Computed values

Compound; Space group; System; Theory; Remark; Result
beta-silicon nitride; -; nitrogen-site phosphorus, 6h site of nitrogen, -2 charge state, off-site relaxed P; r2SCAN; -; "distance from P to Si (the 2 nearest Si among the neighbors of P and of its starting site) 2.11 Å; stretching force constant between P and Si (the 2 nearest Si among the neighbors of P and of its starting site) 15.5 eV/Å²; distance from P to Si (the 3rd nearest Si among the neighbors of P and of its starting site) 2.16 Å; stretching force constant between P and Si (the 3rd nearest Si among the neighbors of P and of its starting site) 11.7 eV/Å²"
a single Mg adatom on Pd(111); -; -; PBEsol; the same calculation in r2SCAN+rVV10 missed its lab check on barriers; hopping diffusion barrier in the easiest direction 0.087 eV
corundum (aluminium oxide); -; aluminum-site zirconium adjacent to aluminum-site lanthanum, charge -1, spin 1, about C1 symmetry, nucleus: Al with 6 O at 1.83 to 2.03 Å, 3.53 Å from the atom with the most spin; r2SCAN on HSE06 geometries; the isotropic part lacks core polarization; "isotropic ²⁷Al hyperfine coupling a 11.3 MHz; axial ²⁷Al hyperfine coupling b (A∥ = a + 2b) 0.64 MHz"
the reaction Ru(acac)2(CO)2* → Ru(acac)(CO)2* + acac* on Ru(0001) precovered with 7.5 O per nm²; -; 1.59 nm² cell, acac: acetylacetonate; harmonic transition-state theory on r2SCAN+rVV10//rev-vdW-DF2; "the same calculation in rev-vdW-DF2 missed its lab check on clean surfaces' barriers; only an estimate, as no saddle converged; may be too fast, as any rise to the separated fragments isn't counted"; "log10 of the forward rate constant in s⁻¹ (200 °C) 4.1; log10 of the forward rate constant in s⁻¹ (300 °C) 5.8; log10 of the forward rate constant in s⁻¹ (400 °C) 7.1"
one carbon atom introduced into the amorphous W₆₄B₂₀N₁₆ structure; -; avg. over cells, w/o ZPE; r2SCAN; "not checked against measurements; a cell of the glass isn't fully settled; the settled glass's own saddles weren't calculated, which makes the barrier unsure; an unconverged hop may be higher; for H in metallic glasses such barriers are mostly above the measured ones; a learned potential made the glass"; activation energy of permeation (per atom, from diamond) 2.36 eV
monoclinic HfO2; P21/c; Ca on Hf's site next to Sn on Hf's site, charge -1, spin 1/2, about C1 symmetry, nucleus: Hf with 7 O at 2.04 to 2.21 Å, 3.14 Å from the atom with the most spin; HSE06; this charge is never the stable one; "net spin on the atom (in its Voronoi cell) -0.005 electrons; net d spin on the atom (in its PAW sphere) -0.004 electrons"
zinc telluride; -; zinc-site vanadium; HSE06; "spin-orbit coupling matters here, and is left out; less sure for a partly filled d or f shell; this method missed its lab check"; "transition level above valence band (+1/0) 0.56 eV; transition level below conduction band (+1/0) 1.76 eV"
amorphous indium gallium zinc oxide with an atomic ratio of In:Ga:Zn = 10:1:1; -; "O atom (bonded to 2 In and 1 Ga; to 3 In and 1 Ga without the defect; 3.22 Å from the defect) at an O vacancy holding one H (charge +1; as H on metal; the missing O was bonded to 2 Ga and 1 Zn; nearest metals Ga at 1.8 Å, Zn at 1.9 Å, Ga at 2.8 Å, Ga at 3.2 Å and In at 3.5 Å)"; HSE06 on r2SCAN geometries; "such values missed their lab check; a learned potential made the glass"; quadrupole coupling C_Q of ¹⁷O 4.69 MHz
magnesia; -; magnesium-site rhenium, charge -1, atom: Mg with 6 O at 1.98 to 2.11 Å, 4.2 Å from the defect; r2SCAN; -; "Bader charge of Mg (ground state) 1.66 e; change in the Bader charge of Mg (from the perfect crystal) -0.01 e"
excess Co atom in non-crystalline Ge₂As₃Se₅; -; charge state +3, EF at midgap, averaged over the lowest-energy site of each cell; PBEsol on r2SCAN geometries; "not checked against measurements; a learned potential made the glass; the guest binds to a flaw of the glass in some cells; charge or spin leaves the guest in some cells"; "solution energy (against bulk Co) 1.68 eV; solution energy (against a free Co atom) -4.15 eV"
reaction Al(MeCp)Cl2* → Al(MeCp)Cl* + Cl* on Al-terminated D023-ZrAl3(110); -; -; harmonic transition-state theory on rev-vdW-DF2; this method missed its lab check on barriers; "log10 of the forward rate constant in s⁻¹ (200 °C) 12.0; log10 of the forward rate constant in s⁻¹ (300 °C) 12.2; log10 of the forward rate constant in s⁻¹ (400 °C) 12.3; log10 of the backward rate constant in s⁻¹ (300 °C, per site at unit coverages) 11.6; log10 of the reaction probability per collision from the gas (300 °C) 0.0"
oxygen interstitial near the heterointerface of an amorphous HfO₂ film on amorphous In₂O₃; -; amorphous In₂O₃ side of interface 1, depth 1.0 Å, bound to 1 Hf and 2 In in the +2 charge state, 2 Hf and 2 In in the -2 state; HSE06; "one site in one model; the defect moves or rebonds away from this site"; "net spin moment (charge state +2) 0.00 μB; length of the O atom's shortest bond, to Hf (charge state +2) 2.024 Å; intrinsic atomic orbital (IAO) charge of the O atom (charge state +2) -0.80 e"